DFT results

formula & case & method & average Born effective charge of Zr [e] & average Born effective charge of O [e] \\
\hline
ZrO$_2$ (T phase, P42/nmc symmetry) & coherent with the (101) plane of the polar phase at +1% biaxial strain, in its own most stable orientation & r²SCAN+rVV10 & 5.43 & -2.72 \\